Q: What does DFT-r2SCAN give for the (001) facet of Ti₄Nb₄Re₄Hg₃ (I4/mmm, no. 139) (slab: large)?
A: The H adsorption energy (r2SCAN) is 0.53 eV.